Calculated properties

amorphous SiO2 with 1.4 free OH per nm², one impact of a neutral 25 eV H atom, incident along the normal, aimed at a point 0.1 Å from the highest Si atom, on a line that passes 1.28 Å from O at the top and 1.96 Å from H 0.1 Å above the top, slab at 0 K | r²SCAN molecular dynamics (remark: not checked against measurements; the pseudopotentials make the closest collision's repulsion too low; one trajectory, not a mean; a learned potential made the glass) | kinetic energy of the scattered H: 22.03 eV | percentage of initial kinetic energy retained by the reflected hydrogen: 88.1 % | angle between the outgoing direction of the reflected H and the surface normal: 19 deg | angular deflection of the scattered hydrogen from its initial direction: 161 deg
Ru(cyclo[CCHCHCHCHCH])(chd)* → Ru(chd)* + cyclo[CCHCHCHCHCH]* on Ru(0001), chd: 1,3-cyclohexadiene | r²SCAN+rVV10//rev-vdW-DF2 (remark: this method puts whole depositions too far uphill) | reaction energy with each species adsorbed separately: 0.13 eV
amorphous Si2N2O with 1.7 NH2, 3.4 OH and 3.4 NH per nm², reaction O-H* + Ge2H6 → O-GeH3* + GeH4, 1.18 nm² cell | ωB97M-V//r²SCAN+rVV10 (remark: r2SCAN+rVV10 missed its lab check on barriers; a lower path may exist; its edge-sharing tetrahedra may be unusually reactive; one patch of a glass that a learned potential made; the saddle may be that of another motion; the slab has a lower form) | ΔE‡ (from the adsorbed state): 1.79 eV | transition-state level, with the zero of energy at the separated reactants: 1.24 eV
(110) surface of molybdenum with a 2×1 superstructure of oxygen in threefold hollows at half-monolayer coverage, surface Mo atom (bonded to O and 10 Mo, and to O of the adsorbate; 1.1 Å below the adsorbate-free surface's top heavy atom) beside intact adsorbed H2O2, coverage 0.89 × 10¹⁴ cm⁻² | r²SCAN on r²SCAN+rVV10 geometries (remark: at best metastable, as a reacted form is lower) | Mo Bader charge (ground state): 0.46 e | final-state Bader charge of Mo, including the core-hole charge: 0.03 e
gas-phase electron–SnH2(NH3) collision process yielding the SnH(NH3)⁺ fragment ion, a neutral H atom and 2 free electrons | PBE0-D3(BJ)//ωB97X-D3(BJ) (remark: not checked against measurements) | 0 K thermochemical limit for the reaction: 8.79 eV
beta-Si3N4 [P63/m], Pt on Si's site, net spin 1 μB at charge -3 and 0 μB at charge -4 | DD-r²SCAN (remark: an unsure charge correction; such barriers missed their lab check, and real ones can be far lower) | classical barrier to electron trapping by the defect in charge state -3, from configuration-coordinate curves: 0.26 eV | Marcus activation energy for electron capture by the defect in charge state -3: 0.13 eV
low-density amorphous InGaZnO4 (5.24 g/cm³), In atom (bonded to 5 O; 3.95 Å from the defect) at an O vacancy (charge +2; the missing O was bonded to 2 In and 2 Zn; nearest metals Zn at 2.3 Å, In at 2.5 Å, Zn at 3.1 Å, Ga at 3.3 Å and In at 3.3 Å) | HSE06 on r²SCAN geometries (remark: such values missed their lab check, which had only other elements; a learned potential made the glass; the sign means little, as η is near 1) | C_Q (e²qQ/h) of ¹¹⁵In: 236 MHz
t-HfO2 (001) slab in vacuum (P42/nmc, 6 cation layers), Miller indices referred to a 3.6 × 3.6 × 5.2 Å cell, 4 H2O adsorbed per 25 Å² surface cell on each side | one-shot HSE06 on r²SCAN+rVV10 orbitals and geometries (remark: not checked against measurements; the film left that phase as it relaxed, and what it became depends on the search) | surface excess energy per unit area relative to the parent crystal and gaseous H2O at 0 K, averaged over both sides: -1.008 J m⁻² | relative energy (references: bulk monoclinic P21/c and free H2O, 0 K): -111.2 meV per cation
Si-Cl bond cleavage in SiH(SiH3)2-Cl (cluster model of halogen-etched Si) by aqueous OH⁻, 3 extra explicit H2O, [etchant] = 1 M, direct route, no adduct | B3LYP-D4/C-PCM (remark: this method missed its lab check; rough, as its top isn't a saddle) | ΔG at 25 °C from the lower to the upper of the two points defining the ωB97M-V barrier: 41.5 kJ/mol
conversion of adsorbed IrCl(CO)3 and adsorbed oxygen into adsorbed IrCl(CO)2 and adsorbed CO2 on Ir(111) | harmonic transition-state theory on optB88-vdW//rev-vdW-DF2 (remark: the same calculation in rev-vdW-DF2 missed its lab check on barriers; the saddle is only one stage's, and another may be higher; DFT didn't follow the whole path) | log10 of the forward rate constant in site⁻¹ s⁻¹ at 200 °C and unit coverages: 0.1 | log10 of the forward rate constant in site⁻¹ s⁻¹ at 300 °C and unit coverages: 2.3 | log10 of the forward rate constant in site⁻¹ s⁻¹ at 400 °C and unit coverages: 3.8 | 300 °C reverse rate constant per site at unit coverages, log10(k/s⁻¹): 1.6
pair of neutral I and Hf atoms in vacuum, head-on impact, CM-frame energies, lowest electronic state obtained | scalar-relativistic LDA (remark: not checked against measurements; lacks spin-orbit coupling, which matters here) | r_min at 1 eV: 1.993 Å | r_min at 3 eV: 1.925 Å | r_min at 10 eV: 1.772 Å | r_min at 30 eV: 1.555 Å | r_min at 100 eV: 1.259 Å
the reaction H2* → 2 H* on Al-terminated RuAl(100) precovered with 7.4 Al per nm², 1.07 nm² cell | harmonic transition-state theory on RPBE//rev-vdW-DF2 | 300 °C reverse rate constant per site at unit coverages, log10(k/s⁻¹): 9.3 | log10 of the probability of reaction per surface impingement from the gas at 300 °C: -8.4